{"formula": "monoclinic HfO2", "sg": "P21/c", "case": "S on O's site next to Y on Hf's site, charge +3, on the O site with 3 Hf at 2.04 to 2.14 Å", "xc": "r2SCAN meta-GGA", "remark": "such values missed their lab check, which had only other elements", "ΔE_B(Hf 4f) w.r.t. perfect bulk (initial-state approx., 1 atom, 2.6 Å from defect center) [eV]": 0.63, "ΔE_B(Hf 4f) w.r.t. perfect bulk (initial-state approx., 1 atom, 2.9 Å from defect center) [eV]": 0.68, "ΔE_B(Hf 4f) w.r.t. perfect bulk (initial-state approx., 1 atom, 3.4 Å from defect center) [eV]": 0.82, "ΔE_B(Hf 4f) w.r.t. perfect bulk (initial-state approx., 1 atom, 4.5 Å from defect center) [eV]": 0.84}